Task: estimate the r2SCAN result for AgSnSbS4 [Imma, no. 74].
Answer: energy above the convex hull 45 meV atom⁻¹, cohesive energy 3.24 eV atom⁻¹, mass density 4.72 g/cm3 and formation energy with SOC -0.309 eV atom⁻¹

Q: What does r2SCAN give for Sc4Pt3Au [R-3m]?
A: The average atomic basin volume of scandium from Bader analysis is 10.3 Å³, the average atomic basin volume of platinum from Bader analysis is 26.1 Å³ and the average atomic basin volume of gold from Bader analysis is 25.5 Å³.

Task: estimate the r2SCAN result for intermetallic Y4Zn2InAl [R-3m, no. 166].
Answer: imaginary part of the interband dielectric function at 3 eV 15 and imaginary part of the interband dielectric function at 5 eV 4.7

Task: estimate the r2SCAN result for yttrium iron rhodium germanide (YFeRhGe2) [I-4m2, no. 119].
Answer: Ge-site Vzz 5.97 ×10²¹ V/m², electric field gradient asymmetry η at the germanium nucleus 0.44, abs(CQ) for Ge 28.3 MHz and highest nuclear quadrupole resonance frequency of germanium 4.64 MHz

Q: What does r2SCAN give for intermetallic CaYIn2 [P4/mmm, no. 123]?
A: The optical absorption per unit volume of a small spherical particle in water between 400 and 700 nm is 15 μm²/μm³ and the optical absorption per unit volume of a small spherical particle in water between 700 and 1350 nm is 5.4 μm²/μm³.

Q: What does r2SCAN give for plutonium gold silicide (PuAu2Si2) [I4/mmm, no. 139]?
A: The magnitude of the Pu spin magnetic moment with spin-orbit coupling is 4.90 μ_B.

Task: estimate the HSE06 result for cobalt iron selenide (Co2FeSe4) [C2/m, no. 12].
Answer: calculated VBM–CBM gap 0.20 eV

Task: estimate the r2SCAN+rVV10 result for potassium mercury scandium chloride (KHgScCl6) [P-31c, no. 163].
Answer: mean Bader effective charge QB of K 0.88 e, mean Bader effective charge QB of Hg 0.98 e, mean Bader effective charge QB of Sc 2.03 e and mean Bader effective charge QB of Cl -0.65 e

Q: What does r2SCAN give for cobalt nickel silicide (CoNiSi4) [R-3m, no. 166] (remark: metallic, and in good metals electrons carry most of the heat)?
A: The Wiedemann–Franz electronic thermal conductivity at room temperature is 110 W/m·K, the bulk/shear modulus ratio is 2.15, the vl is 7.79 km/s, the transverse sound velocity is 4.17 km/s, the average elastic wave velocity vm is 4.66 km/s, the θ_Debye is 596 K and the κL,min is 1.7 W/m·K.

Q: What does r2SCAN give for strontium copper germanide (Sr3Cu4Ge4) [Immm, no. 71]?
A: The distance between the nearest copper and germanium atoms is 2.43 Å and the distance between the nearest strontium and copper atoms is 3.22 Å.

Q: What does r2SCAN give for zirconium silver oxide (Zr3AgO) [Cmcm, no. 63]?
A: The optical absorption per unit volume of a small spherical particle in water between 400 and 700 nm is 16 μm²/μm³ and the optical absorption per unit volume of a small spherical particle in water between 700 and 1350 nm is 4.1 μm²/μm³.

Q: What does r2SCAN give for Ca4GeS5 [I4, no. 79]?
A: The average electron effective mass is 0.47 m_e.

Task: estimate the r2SCAN+rVV10 result for C12H4N2S2 [P-1, no. 2].
Answer: hole eff. mass (a direction) 1.0 m_e

Q: What does r2SCAN give for EuV2PoO8 [I-4m2, no. 119]?
A: The V/N is 13.9 Å³/atom.

Task: estimate the r2SCAN result for ZrCoZn4 [Pmma].
Answer: elastic constant C11 133 GPa, elastic constant C12 109 GPa, elastic constant C13 96.0 GPa, elastic constant C22 189 GPa, elastic constant C23 62.9 GPa and elastic constant C33 190 GPa

Q: What does r2SCAN give for strontium aluminum germanide (SrAlGe) [P-6m2, no. 187]?
A: The L* is 69, the color coordinate a* is -8, the b* value is -1 and the C* (CIELAB color) is 8.